Computed values

[transition-state theory on optB88-vdW//r²SCAN+rVV10 (no better than guessing on published processes)] TiN(111), with a full layer of NH in the places of the next N versus amorphous SiO2 with 4.1 OH per nm², initial uptake of HfCl4 after the inhibitor (dimethylamino)trimethylsilane (100 Pa; a full layer wherever it stays), precursor supplied at 10 Pa (remark: r2SCAN+rVV10 missed its lab check on sticking probabilities; first steps on ideal surfaces, not a film's selectivity; one patch of a glass that a learned potential made; the slab has a lower form; this approach missed its lab check on selectivity; uptake on SiO2 may be too high): log10 of the uptake rate on NH-covered TiN over that on SiO2 (150 °C) = 12.7, log10 of the uptake rate on NH-covered TiN over that on SiO2 (250 °C) = 11.2